{"formula": "Ge vacancy near the interface of pseudomorphic Si on Si0.75Ge0.25(001)", "case": "7.5 Å into the Si0.75Ge0.25 from interface 1, at a site bonded to 2 Ge + 2 Si", "xc": "HISS", "remark": "one site in one model; shallow levels aren't counted; a nearby site is lower; a lower state of another sort isn't counted; includes a wider rearrangement of the stack", "equilibrium charge state with E_F = E_VBM of Si0.75Ge0.25 [e]": 2, "stable defect charge state at E_F = E_C of Si0.75Ge0.25 [e]": -2}
{"formula": "Ge vacancy near the interface of HfO2/SiO2 on Si0.75Ge0.25(001) pseudomorphically strained to Si", "case": "4.5 Å into the Si0.75Ge0.25 from interface 4, the lower (001) face of Si0.75Ge0.25 against SiO2, at a site bonded to 1 Ge + 3 Si", "xc": "HSE06", "remark": "one site in one model; shallow levels aren't counted; a nearby site is lower; a lower state of another sort isn't counted", "equilibrium charge state with E_F = E_VBM of Si0.75Ge0.25 [e]": 1, "stable defect charge state at E_F = E_C of Si0.75Ge0.25 [e]": -2}
{"formula": "SiO2 on Si0.75Ge0.25(110) coherently strained to Si", "case": "Si dangling bond (backed by three Si, a centre of the Pb family) with added O near the interface, 0.8 Å into the Si0.75Ge0.25 from interface 2", "xc": "r²SCAN", "remark": "one site in one model; shallow levels aren't counted; a lower structure may be missing; the passivant also bonds to other atoms; the defect moves or rebonds away from this site", "equilibrium charge state with E_F = E_VBM of Si0.75Ge0.25 [e]": 1, "stable defect charge state at E_F = E_C of Si0.75Ge0.25 [e]": 0.00}